{"compound": "Ag₃LaSi₂", "space_group": "Cmmm, #65", "method": "r²SCAN", "density [g/cm3]": 7.406, "mean NN distance [Å]": 2.776, "c-axis length [Å]": 4.390, "mean bond length between the Si site and its 8 nearest neighbours [Å]": 2.723}